ordered SrTe0.25S0.75 [Pm-3m]
functional: LDA
remark: doubtful: it includes the strain energy of another functional's geometry
energy relative to the composition-weighted average of SrS and SrTe in their Fm-3m forms: 86.64 meV/atom